Q³ α-cristobalite SiO2(101) surface (4.9 SiOH nm⁻²), those unreacted O-H bonds that were held in place (4 per cell) around the step Hf-O-H* + GaMe3 → Hf-O-GaMe2* + CH4 (earlier: HfCl4 binds at O-H and loses Cl as HCl, then H2O replaces the grafted group's Cl with OH, releasing HCl (three times)), cell area 1.6 nm²; finite-field PBEsol (remark: not checked against measurements; the product may have lower forms; each bond is taken as a local mode); ΣI_IR of their stretches (after the step, E ∥ surface normal): 32 km/mol
NH2/NH-terminated β-Si3N4(0001) (6.0 NH2 nm⁻², 6.0 NH nm⁻²), those unreacted N-H bonds that were held in place (17 per cell) around the step N-HfCl3* + N2H4 → N-HfCl2(NHNH2)* + HCl (earlier: HfCl4 binds at N-H and loses Cl as HCl), cell area 1.5 nm²; finite-field PBEsol (remark: not checked against measurements; the product may have lower forms; each bond is taken as a local mode); ΣI_IR of their stretches (after the step, E ∥ surface normal): 119 km/mol
otherwise H-terminated Si(110), those unreacted Si-H bonds that were held in place (7 per cell) around the step SiH2Cl2(g) → SiH2Cl* + Cl* (at two bonded surface atoms (bare Si and bare Ge)), cell area 1.3 nm²; finite-field PBEsol (remark: not checked against measurements; each bond is taken as a local mode); total IR intensity of their stretching modes before the reaction step (electric field normal to the surface): 48 km/mol
Ge(100)-(2×1) with 0.5 ML SH and 0.5 ML H (one of each on every dimer, SH all on one side of the row), those unreacted Ge-H bonds that were held in place (3 per cell) around the step S-H* + MoO2Cl2 → S-MoO2Cl* + HCl, cell area 1.3 nm²; finite-field PBEsol (remark: not checked against measurements; the product may have lower forms; each bond is taken as a local mode); ΣI_IR of their stretches (after the step, E ∥ surface normal): 24 km/mol
InGaZnO4 (amorphous, surface OH: 6.9 nm⁻²), those unreacted O-H bonds that were held in place (4 per cell) around the step O-H* + TiCl4 → O-TiCl3* + HCl, cell area 1.2 nm²; finite-field PBEsol (remark: not checked against measurements; one small patch, and a learned potential made the glass; each bond is taken as a local mode); total IR intensity of their stretching modes before the reaction step (electric field normal to the surface): 59 km/mol
hydroxylated (-111) face of monoclinic-phase HfO2 with singly coordinated OH at 2.3 nm⁻² and bridging OH at 2.3 nm⁻², those unreacted O-H bonds that were held in place (2 per cell) around the step O-H* + O-MoO2Cl* → (O)2MoO2* + HCl (earlier: MoO2Cl2 binds at O-H and loses Cl as HCl), cell area 1.3 nm²; finite-field PBEsol (remark: not checked against measurements; other bonds also changed, which the equation doesn't show; each bond is taken as a local mode); total IR intensity of their stretching modes before the reaction step (electric field normal to the surface): 40 km/mol